DFT results

| Compound | Symmetry | Functional | Result |
|---|---|---|---|
| FeCl$_3$F$_4$ | P$\bar{1}$, triclinic | r2SCAN+U+rVV10 | ΔH$_f$ -1.37 eV atom⁻¹ |
| BaCaIr$_2$Si$_2$ | P4mm, tetragonal | r2SCAN+rVV10 | stiffness matrix element C$_{11}$ 176 GPa; stiffness matrix element C$_{12}$ 57.4 GPa; stiffness matrix element C$_{13}$ 23.5 GPa; stiffness matrix element C$_{33}$ 25.5 GPa; stiffness matrix element C$_{44}$ 25.5 GPa; stiffness matrix element C$_{66}$ 92.3 GPa |
| MgCd$_7$Te$_8$ | F$\bar{4}$3m, cubic | r2SCAN+rVV10 | energy separation ΔE to the next valence band 0.00 eV |
| Ca$_3$La$_3$Ni$_4$ | Amm2, orthorhombic | r²SCAN | bulk resistivity times mean free path along the axis where the product is largest 34.7 ×10⁻¹⁶ Ω m² |